First-principles data

According to r2SCAN+rVV10, a Cl atom (in Cl5Si2; bonded to Si; one of 5 alike) of the adsorbed product of the step Si-H* + Si2Cl6 → Si-Si(SiCl3)Cl2* + HCl (SiCl3 = trichlorosilyl) on Si₀.₅Ge₀.₅(100)(2×1) surface with one hydrogen atom bonded to each end of every dimer (surface coverage 0.82 nm⁻²) (remark: one random arrangement of the alloy; the product may have lower forms) has a bond length Cl-Si of 2.03 Å and a height above the adsorbate-free surface's top heavy atom of 5.6 Å.
According to r2SCAN+rVV10, a Cl atom (bonded to Si of the surface) of reacted BCl3 (split into BCl2F (with F from the slab, with no bond to the surface) and Cl (on Si)) on Si(111), with one F on each top Si atom (coverage 0.87 per nm²) (remark: an idealized termination; other products may be lower) has a bond length Cl-Si (to the surface) of 2.06 Å and a height above the adsorbate-free surface's top heavy atom of 0.5 Å.
According to r2SCAN+rVV10, a Cl atom (in ClH2Si; bonded to Si, and to Al of the surface) of reacted SiH2Cl2 (split into ClH2Si (on Al and F) and Cl (on Al)) on AlN(0001), with three F for every four top Al atoms (coverage 1.00 per nm²) (remark: the slab has an unscreened polarization field; other products may be lower) has a bond length Cl-Si of 2.10 Å, a bond length Cl-Al (to the surface) of 2.42 Å and a height above the adsorbate-free surface's top heavy atom of 0.6 Å.